DFT results

Ag2MgS4Si (I-42m)
functional: r²SCAN
modulus of elasticity in shear: 17.9 GPa
tensile modulus: 49.2 GPa
Poisson's ratio: 0.37
density ρ: 3.80 g/cm³
hydrostatic bulk modulus: 63.9 GPa
A^U: 0.43